B1 Ge1 Na1 O4(100) surface in I-4, thickness t = 4.8 Å
functional: PBEsol
surface energy per unit area: 0.47 J m-2

ordered GaP0.5Sb0.5(110) surface in I-42d, thickness t = 4.1 Å
functional: HSE06
surface energy per unit area: 0.49 J m-2

Fe2 O7 P2(010) surface in C2/m, thickness t = 12.0 Å
functional: r2SCAN
surface energy per unit area: 0.49 J m-2

Ge4 Sc1 Ti1(010) surface in Amm2, thickness t = 5.6 Å
functional: PBEsol
remark: doubtful: the cell's symmetry or starting geometry may have kept it from a lower structure
surface energy per unit area: 1.72 J m-2

Ag2 Sr1 Zn2(100) surface in P4/nmm, thickness t = 6.7 Å
functional: optB88-vdW
remark: doubtful: it includes the strain energy of another functional's geometry
surface energy per unit area: 0.81 J m-2

ordered PbS0.5Te0.5(11-20) surface in R3m, thickness t = 6.4 Å
functional: HISS
remark: doubtful: it includes the strain energy of another functional's geometry
surface energy per unit area: 0.27 J m-2

As1 Ir1 Te1(001) surface in P2_13, thickness t = 12.3 Å
functional: PET-OMAD-S (machine-learned potential)
surface energy per unit area: 1.15 J m-2

Mg2 Ni3 P1(10-10) surface in P6_3/mmc, thickness t = 4.2 Å
functional: BEEF-vdW
remark: doubtful: it includes the strain energy of another functional's geometry
surface energy per unit area: 1.54 J m-2

perovskite CaCrO3(001) surface, thickness t = 5.2 Å
functional: r2SCAN+rVV10
remark: not the ground state; doubtful: it includes the strain energy of another functional's geometry
surface energy per unit area: 1.34 J m-2

Au2 Mg3 Pt1(110) surface in P4/mmm, thickness t = 4.5 Å
functional: HSE12s
remark: doubtful: it includes the strain energy of another functional's geometry
surface energy per unit area: 0.99 J m-2

Mg2 Y3(110) surface in P4/mmm, thickness t = 10.4 Å
functional: PBEsol
surface energy per unit area: 1.02 J m-2

L21 ScPd2In(110) surface, thickness t = 6.9 Å
functional: PBEsol
surface energy per unit area: 1.32 J m-2

Cu6 Pd1 Pt5(001) surface in P2/m, thickness t = 13.0 Å
functional: MACE-MPA-0 (machine-learned potential)
surface energy per unit area: 1.36 J m-2

La1 O6 Ru1 Sb1(11-20) surface in P312, thickness t = 10.5 Å
functional: r2SCAN+D3(BJ)
remark: doubtful: it includes the strain energy of another functional's geometry
surface energy per unit area: 1.46 J m-2

PtB in P-3m1, (10-10) surface, 13.3 Å film
functional: HSE06
remark: doubtful: it includes the strain energy of another functional's geometry
surface energy per unit area: 1.71 J m-2

Cu1 Pd1 Sc1 Sn1(110) surface in F-43m, thickness t = 4.5 Å
functional: PET-MAD-S 1.6 (machine-learned potential)
surface energy per unit area: 1.28 J m-2

YScN2 in I41/amd, (001) surface, 9.3 Å film
functional: PBEsol
surface energy per unit area: 1.17 J m-2

MgCdZn2Te4 in R3m, (11-20) surface, 11.0 Å film
functional: PBEsol
surface energy per unit area: 0.30 J m-2

Cu2SiSe4 in I-42m, (101) surface, 14.2 Å film
functional: r2SCAN+SOC
remark: doubtful: it includes the strain energy of another functional's geometry
surface energy per unit area: 0.31 J m-2

Cu1 Sb2 U1(100) surface in P4/nmm, thickness t = 4.3 Å
functional: SevenNet-l3i5 (machine-learned potential)
surface energy per unit area: 0.79 J m-2

Ce2Si7 in Cmmm, (110) surface, 17.1 Å film
functional: HSE06
remark: doubtful: it includes the strain energy of another functional's geometry
surface energy per unit area: 1.10 J m-2

Cu1 Ga1 Se3 Zn1(010) surface in Cm, thickness t = 5.9 Å
functional: LDA
remark: doubtful: it includes the strain energy of another functional's geometry
surface energy per unit area: 0.59 J m-2

Cu1 La3 Pt1(010) surface in C2/m, thickness t = 8.1 Å
functional: PBEsol
surface energy per unit area: 1.09 J m-2

As1 La1 N1 Zn1(11-20) surface in R3m, thickness t = 7.9 Å
functional: r2SCAN
surface energy per unit area: 0.80 J m-2